{"compound": "Ni3W", "space_group": "P6_3/mmc, no. 194", "method": "MACE-MPA-0 (machine-learned potential)", "bulk modulus B [GPa]": 216}
{"compound": "AlTi5HfC3", "space_group": "R3m, no. 160", "system": "Nb_Hf, on 1 of 4 sublattice sites", "method": "PET-OMat-S (machine-learned potential)", "ΔE_sub [eV]": 0.10}
{"compound": "CoFeP4", "space_group": "P2/m, no. 10", "system": "Sb_P (next to 2 Co, 1 Fe and 1 P), on 1 of 16 sublattice sites", "method": "PBEsol+DMFT", "largest lasting magnetic moment of any d shell in the paramagnetic regime [μB]": 0.585, "maximum instantaneous local moment of a d shell [μB]": 1.627}
{"compound": "YbAu2", "space_group": "I4/mmm", "system": "(110) surface, 10.3 Å film", "method": "PET-OMat-S (machine-learned potential)", "surface formation energy [J/m^2]": 0.84}
{"compound": "NbZnLaBaO6", "space_group": "P1, no. 1", "method": "HISS", "calculated widest gap in the density of states around EF [eV]": 5.741, "calculated energy of the lowest unoccupied state relative to the highest occupied state [eV]": 5.741}
{"compound": "ZnBeS2", "space_group": "Pmn2_1, no. 31", "method": "r²SCAN", "average volume per atom [Å^3/atom]": 16.9}
{"compound": "WRuO5", "space_group": "Pmma, no. 51", "method": "r²SCAN", "cell length a [Å]": 6.873, "b [Å]": 3.732, "c lattice constant [Å]": 6.211}
{"compound": "Rh4Ru", "space_group": "I4/m, no. 87", "system": "(001) surface plane, film thickness 3.8 Å", "method": "r²SCAN", "mean distance to the closest neighbouring atom [Å]": 2.516, "slab thickness d between the centres of the outermost atoms [Å]": 1.801, "separation of the closest pair of atoms [Å]": 2.516}
{"compound": "V2Ti3ZrSi6", "space_group": "Pm, no. 6", "system": "neutral Si_Ti (next to 8 Si and 4 Ti), 24-atom supercell", "method": "GGA-PBEsol", "density of states within about 0.4 eV of the Fermi energy [states/eV per atom]": 0.657}
{"compound": "SrCaMgPSb", "space_group": "Cmc21", "system": "neutral Mg vacancy, 30-atom cell, from the pure elements", "method": "optB88-vdW", "remark": "doubtful: it includes the strain energy of another functional's geometry", "formation enthalpy [eV]": 2.67}
{"compound": "ZnCr4C2P", "space_group": "P-6m2, no. 187", "system": "(11-20) surface plane, film thickness 4.3 Å", "method": "PBEsol+DMFT", "largest lasting magnetic moment of any d shell in the paramagnetic regime [μB]": 0.768, "maximum instantaneous local moment of a d shell [μB]": 2.024, "quasiparticle mass enhancement factor m*/mb": 1.612}
{"compound": "V2NiF12", "space_group": "P-1, no. 2", "method": "DD-r²SCANH", "calculated widest gap in the density of states around EF [eV]": 4.404, "calculated energy of the lowest unoccupied state relative to the highest occupied state [eV]": 4.404, "maximum local spin moment [μB]": 1.824}